Simulation summary

HISS predicts that an O vacancy holding one H in amorphous In-W oxide (In:W = 14:1) (E$_F$ = E$_{CBM}$, μ referenced to ½O$_2$ and ½H$_2$) (remark: a learned potential made the glass; not checked against measurements; single trapped electrons weren't searched, and may be lower in hybrids; some of its traps are shallow in r2SCAN, and may ionise in a larger cell; at some sites another trap is over 1 eV lower) has a root-mean-square deviation of the formation energy from its site average, charge -1 of 0.69 eV.
HISS gives H_i in a-InGaSnZnO (In:Ga:Sn:Zn = 2:1:1:2) (mean over sites, E$_F$ = E$_{CBM}$, vs. ½H$_2$) (remark: a learned potential made the glass; not checked against measurements) a formation energy in charge state +1 of -0.56 eV and a formation energy in charge state -1 (hydride configurations only for charge -1) of 0.81 eV.
PBEsol predicts that boundary diffusion of the substitutional-P/Rh-site-vacancy pair along the Σ3 (112) symmetric tilt boundary with [1-10] tilt axis in CsCl-type RhAl (remark: not checked against measurements) has a defect segregation energy with respect to bulk RhAl (negative = bound) of -1.64 eV.
r2SCAN predicts that interstitial Ni in amorphous HfAl$_2$O$_5$ (charge state q = +1, electron chemical potential at midgap, average over the cells' most stable sites) (remark: not checked against measurements; a learned potential made the glass; the glass settled further in some cells) has an E$_{sol}$ vs. bulk Ni of 1.13 eV and a formation energy with μ_Ni set to the energy of an isolated Ni atom of -3.46 eV.
r2SCAN+rVV10 predicts that a Hf atom (in C6H17HfN2S; bonded to 2 N and S, and to 2 O of the surface) of the adsorbed product of the step O-Hf(NEtMe)3* + H2S → O-Hf(NEtMe)2(SH)* + HNEtMe (earlier: Hf(NEtMe)4 binds at O-H and loses NEtMe as HNEtMe) on α-cristobalite SiO2(101) with 4.9 single silanols per nm² (coverage 0.61 per nm²) (remark: the product may have lower forms) has a shortest Hf–N bond of 2.01 Å, a maximum Hf–N bond length of 2.02 Å, a Hf–S bond length of 2.51 Å, a minimum adsorbate–substrate bond length d(Hf–O) of 1.98 Å, a longest adsorbate–surface Hf–O bond of 2.49 Å and a height h above the top non-H atom of the adsorbate-free slab of 1.4 Å.
r2SCAN+rVV10 gives clean anatase TiO$_2$(001) with 7.0 O/nm² exchanged for S (surface area of 1.28 nm² per cell) (remark: the starting surface has a lower form) a valence-band maximum (VBM) of the upper half-slab on the absolute vacuum scale of -7.16 eV and a lowest unoccupied eigenvalue of the upper half of the slab, aligned to the vacuum level of -5.89 eV.
HSE06 predicts that W_Ga with added H near the a-Al$_2$O$_3$/a-InGa$_3$Zn$_2$O$_8$ interface (0.6 Å from interface 1 on the amorphous InGa$_3$Zn$_2$O$_8$ side) (remark: one site in one model; includes a wider rearrangement of the stack; an unsure charge correction; the passivant doesn't stay bonded at the defect; its depth differs with its charge; not checked against measurements) has a binding energy E$_b$ referenced to an isolated H atom, positive for a bound state, with the defect charge unchanged at +3 of 0.17 eV, a binding energy of H relative to a free H atom (positive if bound), Fermi level at the VBM of amorphous InGa$_3$Zn$_2$O$_8$ of 5.55 eV, a binding energy with respect to atomic H (positive = exothermic binding) at E$_F$ = E$_V$ + E$_g$/2 of amorphous InGa$_3$Zn$_2$O$_8$ of 4.12 eV and a detachment energy of hydrogen as a free atom when the Fermi level lies at the conduction band edge of amorphous InGa$_3$Zn$_2$O$_8$ of 2.69 eV.
optB88-vdW//rev-vdW-DF2 gives the elementary step CH$_2$CH* + * → CH$_2$* + CH* on Rh(100) (remark: not checked against measurements) a reaction energy E$_{rxn}$, non-interacting separate adsorbates of -0.25 eV.